First-principles data

## 3C-silicon carbide [F$\bar{4}$3m, #216], Pt$_{\mathrm{C}}$ defect, net charge: +1, unpaired electrons: 1, free-carrier scattering omitted
r2SCAN + T-matrix and Boltzmann transport results
remark: this method missed its lab check on dopants that give free carriers; the defect's scattering is probably a little low; leaves out scattering by the defect's spin or reorientation
lattice heat conductivity for 1 × 10¹⁷ defects per cubic centimetre at 300 K: 501 W/mK
k$_L$ (300 K, defect conc. 1e18 cm⁻³): 476 W/mK
κ$_{lat}$(300 K) at a defect concentration of 1×10¹⁹ cm⁻³: 365 W/mK
phonon thermal conductivity at 300 K and a defect density of 1 × 10²⁰ cm⁻³: 154 W/mK